Calculated properties

crystal & symmetry & method & calculated band gap [eV] \\
\hline
Cs2ZnZrSe4 & No. 70 & HSE06 & 3.5 \\
Cs13LiMgGe16 & No. 14 & HSE06 & 1.8 \\
YZn2AuO4 & No. 164 & HSE06 & 2.7 \\
CaAl2O4 & No. 11 & HSE06 & 6.9 \\
BeV2F12 & No. 4 & r2SCAN+U+rVV10 & 3.5 \\
Ag15GaAl16Te8S24 & No. 1 & r2SCANh & 2.2 \\
HfNBr & Pmmn & HSE06 & 3.2 \\
WMoAs4Te4 & Pmma & optB86b-vdW & 0.6 \\